Computed values

Task: estimate the r2SCAN meta-GGA result for Ca2Ir3Rh (R-3m).
Answer: D_calc 11.80 g/cc, mean nearest-neighbor separation 2.805 Å, cell parameter a 5.292 Å, lattice constant c 13.22 Å and mean bond length at the Ca site for 16-fold coordination 3.158 Å

Q: What does r2SCAN meta-GGA give for a neutral palladium-on-germanium antisite (4-fold site) in Ba2Pd4AuGe3 (P-4m2) (30-atom cell)?
A: The mean outward relaxation of the nearest neighbours around the defect is 0.225 Å and the largest displacement of a host atom is 0.292 Å.

Task: estimate the r2SCAN meta-GGA result for copper aluminate (Fd-3m) (remark: doubtful: the cell isn't fully relaxed).
Answer: density of states N(E) averaged over approximately E_F ± 0.4 eV 0.357 states/eV per atom, DOS spin polarization near E_F -93.77 % and largest atomic spin magnetic moment 0.690 Bohr magnetons

Q: What does HSE06 hybrid DFT give for the (110) ScIrCoGa surface (F-43m) (8.6 Å film) (remark: doubtful: the cells may be in different spin or electronic states, so their differences needn't come from the stated change)?
A: The density of states N(E) averaged over approximately E_F ± 0.2 eV is 0.474 states/eV per atom.

Task: estimate the DFT (PBEsol) result for a freestanding sheet of MnNb2S6.
Answer: work function φ 5.8 eV

Task: estimate the HSE06 hybrid DFT result for a neutral native fluorine interstitial in ScInCrF6 (C2) (27-atom cell).
Answer: largest displacement of a host atom 2.194 Å

Q: What does DFT-LDA give for the (100) ordered In0.8Ga0.2As surface (I-4m2) (8.5 Å film)?
A: The CBM depth below vacuum is 4.2 eV.

Task: estimate the rVV10 result for a phosphorus dopant on a nitrogen site (3-fold site) in ditungsten trinitride (P63/mmc) (1 in 24).
Answer: density of states N(E) averaged over approximately E_F ± 0.4 eV 0.371 states/eV per atom

Q: What does r2SCAN meta-GGA give for a cadmium dopant on a copper site in stannite CFTS (1 in 8) (remark: not the ground state)?
A: The cell parameter a is 5.487 Å, the lattice constant c is 10.75 Å, the average distance from the impurity site to the 4 nearest atoms is 2.514 Å and the volume change per atom is 2.722 %.

Task: estimate the HSE06 hybrid DFT result for a neutral native tellurium interstitial in WMo3S6Te2 (Pm) (24-atom cell) (remark: doubtful: the cells may differ in a second way, such as a distortion that only some of them made, so their differences needn't come from the stated change).
Answer: calculated largest energy gap near the Fermi level 0.741 eV and calculated E_gap (HOMO-LUMO) 0.741 eV

Task: estimate the r2SCAN+D4 result for a gallium dopant on a zinc site (site 1 of 3) in YbZn11 (I41/amd) (1 in 22).
Answer: density of states N(E) averaged over approximately E_F ± 0.4 eV 0.771 states/eV per atom

Q: What does PBEsol+DMFT give for Mn4ZrTiSe8 (P-1)?
A: The maximum PM-phase persistent d-shell moment is 4.392 Bohr magnetons and the largest instantaneous d-shell moment m_inst is 4.447 Bohr magnetons.